DFT results

According to HSE12s, eta-AuSn4 in No. 68 has a DOS within ~0.4 eV of EF of 0.379 states/eV per atom.
At the evGW0@PBEsol level, BaTeI in No. 71 shows a calculated direct band gap of 2.787 eV.
According to HSE06, Al2Se5 in I4/m (-2% uniaxial strain along [100]) has a calculated bandgap energy of 2.31 eV.
According to PBEsol, In5P4Sb in No. 44 has a G_Hill of 29.12 GPa, an isotropic Young's modulus in the Voigt–Reuss–Hill (VRH) scheme of 75.21 GPa, a ν_VRH of 0.291, a Vickers hardness HV from an empirical formula of 4.397 GPa, a longitudinal sound speed in the polycrystalline material of 4.431 km s⁻¹ and a polycrystalline shear wave velocity of 2.405 km s⁻¹.
At the r²SCAN+SOC level, BaAu2GaGe in No. 119 (-1.5% biaxial strain in the (110) plane) shows a DOS within ~0.2 eV of EF of 0.427 states/eV per atom, an energy relative to the unstrained structure of 2.258 meV/atom and an avg. in-plane stress (+ = tension) of -1.049 GPa.
According to r²SCAN+D3(BJ), NbTiMoS6 in No. 156 has a ρ of 4.241 g/cc, an average nearest-neighbor distance of 2.433 angstrom, a unit-cell parameter a of 3.276 angstrom, a lattice constant c of 18.07 angstrom and a ⟨d⟩ from the Nb site to its 6 NNs of 2.458 angstrom.
At the PBEsol level, tribarium tungstate (Ba3WO6) in No. 148 shows a formation energy per atom of -2.73 eV/atom.
According to rVV10, Ba4Mg4Cu3Ag in No. 107 (remark: doubtful: it includes the strain energy of another functional's geometry) has a mixing energy relative to BaMgCu and BaMgAg in the P4/nmm structure of 3.743 meV/atom.